With RPBE//rev-vdW-DF2, we obtain for the reaction Ru(CH3CH)* → Ru* + CH3CH* on Ru(0001) an activation energy from the adsorbed reactant of 0.42 eV.